{"compound": "CaMgMn2O4", "space_group": "Pmn21", "method": "HSEsol", "theoretical E_g [eV]": 2.57}
{"compound": "KNa₈O₃S₉V₃", "space_group": "P2₁, #4", "method": "HSE06 hybrid DFT", "atomic volume [Å3/atom]": 22.1}
{"compound": "Cd₃GeLi₂SSe₂Te₃", "space_group": "P1, #1", "method": "G0W0@r2SCAN (with r2SCAN's spin-orbit coupling added)", "theoretical E_g^dir (G0W0+SOC) [eV]": 1.97}
{"compound": "K₂MnO₇V₂", "space_group": "C2/c, #15", "method": "r2SCAN+rVV10", "maximum magnetic moment on an individual atom [μB]": 4.04, "magnetisation μ_0M [T]": 0.00, "energy of the lowest non-ferromagnetic order relative to the ferromagnetic state [meV per magnetic atom]": -1}
{"compound": "BeCo₄SiTi₂", "space_group": "I4₁/amd, #141", "method": "r2SCAN meta-GGA", "slope of wavenumber versus pressure for the highest mode at the Brillouin zone centre [cm⁻¹ per GPa]": 3.82, "mode Grüneisen parameter of the highest-frequency zone-center phonon": 1.51, "pressure derivative of the highest Raman-active phonon frequency [cm⁻¹ per GPa]": 3.82, "γ_min for Γ-point modes with ω > 50 cm⁻¹": 0.94, "bulk modulus K under hydrostatic loading [GPa]": 190, "ω_max(Γ) without LO-TO splitting [cm-1]": 481}
{"compound": "Bi₂Mg₃", "space_group": "I4̄2d, #122", "system": "temperature: 600, bands: hse06, carriers: holes, doping: 19", "method": "phonons at Γ and the response to a field (r2SCAN)", "ε_s (AMSET input)": 15.7, "effective PO phonon energy ħω_PO [meV]": 27}
{"compound": "BaPbSr", "space_group": "Pnma, #62", "method": "r2SCAN meta-GGA", "theoretical direct band gap [eV]": 0.32}
{"compound": "ReSiTc₂", "space_group": "P4/mmm, #123", "system": "(001) face", "method": "r2SCAN meta-GGA", "surface energy σ [J/m^2]": 2.50}
{"compound": "N₂Sn", "space_group": "P6̄m2, #187", "method": "r2SCAN meta-GGA", "theoretical E_g [eV]": 0.00}
{"compound": "SbTe₂Tl", "space_group": "P2₁/c, #14", "method": "r2SCAN+rVV10", "D_calc [g/cm³]": 7.10, "energy above the convex hull of competing phases [meV atom⁻¹]": 32, "atomization energy per atom [eV/atom]": 2.73, "measured": "SbTe2Tl (R-3m): density = 7.34 g/cm³ (X-ray density)"}
{"compound": "GeNi₂O₄", "space_group": "Fd3̄m, #227", "method": "r2SCAN meta-GGA", "shear modulus [GPa]": 89, "E-modulus [GPa]": 233}
{"compound": "Sr3DyO4", "space_group": "C2/m", "method": "r2SCAN+rVV10", "shear modulus [GPa]": 72, "E-modulus [GPa]": 177}
{"compound": "Al₄BeTe₇", "space_group": "C2, #5", "method": "r2SCAN meta-GGA", "total magnetic moment per atom [μB/atom]": 0.00}
{"compound": "C₃Ca₅Si₃", "space_group": "C2, #5", "method": "a learned potential, on a structure that the potential relaxed and DFT didn't", "MLIP-relaxed volume (no DFT relaxation) [Å3/atom]": 21.23, "MLIP formation energy (MLIP-relaxed structure, no DFT relaxation) [eV/atom]": -0.126, "energy relative to competing phases from a machine-learning potential, on a geometry optimized with the potential but not with DFT [meV atom⁻¹]": 276}
{"compound": "As₇Cd₄CeLiSr₄", "space_group": "P6₃/mmc, #194", "method": "r2SCAN meta-GGA", "atomic volume [Å3/atom]": 26.1}
{"compound": "CuScTe₂Zr₄", "space_group": "I4/mcm, #140", "method": "a learned potential, on a structure that the potential relaxed and DFT didn't", "MLIP-relaxed volume (no DFT relaxation) [Å3/atom]": 20.43, "MLIP formation energy (MLIP-relaxed structure, no DFT relaxation) [eV/atom]": -0.583, "energy relative to competing phases from a machine-learning potential, on a geometry optimized with the potential but not with DFT [meV atom⁻¹]": 95}